Computed values

1. tantalum oxide (Ta2O5) [Pmm2], uniaxial strain ∥ [001]: +1%, transverse dimensions constant: r2SCAN ⟨dNN⟩ 1.939 Å, minimum first-shell coordination distance d_min of Ta 1.921 Å, distance from tantalum to the furthest atom in its first coordination sphere 2.387 Å
2. tantalum vanadium nitride (Ta5VN6) [P-62m]: rSCAN electronic DOS in a window of about ±0.4 eV centered on the Fermi energy 0.141 states/eV per atom
3. tantalum molybdenum oxide (TaMoO4) [Cmmm]: PBEsol density 8.342 g/cm³, ⟨dNN⟩ 1.997 Å, a 6.946 Å, length of lattice vector b 6.976 Å, cell length c 2.801 Å, mean bond length between the Mo site and its 6 nearest neighbours 2.026 Å
4. cubic PbHfO3: PBEsol+U Hill-averaged Poisson ratio 0.282, polycrystalline longitudinal sound velocity 5.418 km/s, transverse elastic wave velocity in the polycrystal 2.986 km/s, Debye temperature derived from elastic moduli 413.2 K